First-principles data

Within DFT (PBEsol), a Pd-for-Ru substitution in Al<sub>5</sub>Mo<sub>2</sub>Ru (space group #123) (substitution level 1/4) is found to have an average DOS within approximately ±0.4 eV of the Fermi level of 0.636 states/eV per atom.
Within optB88-vdW, Ni3Au2CuSn2 (space group Pm) is found to have an average DOS within approximately ±0.4 eV of the Fermi level of 0.558 states/eV per atom.